Computed values

HfSnSiO6 (space group P2, monoclinic) (+2% [010] uniaxial strain) was studied in PBEsol, where its longest distance from Si to its first shell of neighbours equals 1.627 Å and its mean transverse strain equals -0.909 %.

YRu2RhSi2 (space group Cmmm) was studied in PBEsol, where its longest distance from Si to its first shell of neighbours equals 2.414 Å.

Within PBEsol, open-framework Si (Si24) (space group Cmcm) (-3% biaxial strain in the (100) plane) is found to have a longest distance from Si to its first shell of neighbours of 2.359 Å and a strain normal to the (100) plane of 1.870 %.

PdPtSi2 (space group Pmc2_1, orthorhombic) was studied in PBE, where its longest distance from Si to its first shell of neighbours equals 2.845 Å.

Si2As3PO14 (space group P1) (-2% biaxial strain in the (001) plane) was studied in PBEsol, where its longest distance from Si to its first shell of neighbours equals 1.825 Å and its strain normal to the (001) plane equals 1.404 %.

Si3Ge5 (space group Pm, monoclinic) ((010) in-plane biaxial strain of -1%) was studied in PBEsol, where its longest distance from Si to its first shell of neighbours equals 2.412 Å and its strain normal to the (010) plane equals 0.523 %.

NiPdSi2 (space group Pmn2_1, orthorhombic) (+1.2% [010] uniaxial strain) was studied in PBEsol, where its longest distance from Si to its first shell of neighbours equals 2.697 Å and its mean transverse strain equals -0.408 %.

Within PBE, NbScSi2 (space group Pmc2_1, orthorhombic) ((001) in-plane biaxial strain of -1.5%) is found to have a longest distance from Si to its first shell of neighbours of 2.852 Å and a strain normal to the (001) plane of 1.371 %.

PtNiSi2 (space group Pmc21) was studied in LDA, where its longest distance from Si to its first shell of neighbours equals 2.738 Å.

gamma-BeLi2SiO4 ((001) in-plane biaxial strain of -0.5%) was studied in PBEsol, where its longest distance from Si to its first shell of neighbours equals 1.648 Å and its strain normal to the (001) plane equals 0.414 %.

Si7C (space group Amm2, orthorhombic) was studied in r2SCAN, where its longest distance from Si to its first shell of neighbours equals 2.388 Å.

Within PBE, B20 NiSi (space group P2_13, cubic) ((001) in-plane biaxial strain of +2%) (remark: doubtful) is found to have a longest distance from Si to its first shell of neighbours of 2.498 Å.

Within r2SCAN, ZrTa2HfSi4 (space group Pmm2, orthorhombic) is found to have a longest distance from Si to its first shell of neighbours of 3.047 Å.

Within PBEsol, TiGeSi (space group C2/c, monoclinic) ((001) in-plane biaxial strain of +0.8%) is found to have a longest distance from Si to its first shell of neighbours of 2.845 Å and a strain normal to the (001) plane of -0.238 %.

Within PBE, RhSi (space group P21/c) (-0.5% biaxial strain in the (100) plane) is found to have a longest distance from Si to its first shell of neighbours of 2.813 Å and a strain normal to the (100) plane of 0.413 %.

GeSi4C5 (space group Cm, monoclinic) (under 4 GPa pressure) was studied in PBE, where its longest distance from Si to its first shell of neighbours equals 1.899 Å and its change in volume equals -1.848 %.

Within LDA, Si2GeO6 (space group C222, orthorhombic) ((001) in-plane biaxial strain of -1%) is found to have a longest distance from Si to its first shell of neighbours of 1.611 Å and a strain normal to the (001) plane of 1.248 %.

SnSiO4 (space group Cmmm) (+2% biaxial strain in the (001) plane) was studied in PBEsol, where its longest distance from Si to its first shell of neighbours equals 1.860 Å and its strain normal to the (001) plane equals -1.233 %.

TaTi3Si4 (space group Pmmm) was studied in PBEsol, where its longest distance from Si to its first shell of neighbours equals 2.896 Å.

NiCoGeSi (space group P2_1/m, monoclinic) (+2.25% [001] uniaxial strain) was studied in PBE, where its longest distance from Si to its first shell of neighbours equals 2.403 Å.

Within PBE, Ni7PdGe4Si4 (space group Pm, monoclinic) ((001) in-plane biaxial strain of +1.5%) is found to have a longest distance from Si to its first shell of neighbours of 2.682 Å and a strain normal to the (001) plane of -1.610 %.

Ni3PdSi4 (space group Pm, monoclinic) ((100) in-plane biaxial strain of +1.5%) was studied in PBE, where its longest distance from Si to its first shell of neighbours equals 2.779 Å and its strain normal to the (100) plane equals -1.160 %.

SiSn (space group Pmma, orthorhombic) (-1% [010] uniaxial strain) was studied in LDA, where its longest distance from Si to its first shell of neighbours equals 2.566 Å and its mean transverse strain equals 0.249 %.

Within PBE, ZrSi5N8 (space group Pm, monoclinic) ((010) in-plane biaxial strain of +3%) is found to have a longest distance from Si to its first shell of neighbours of 1.893 Å and a strain normal to the (010) plane of -1.151 %.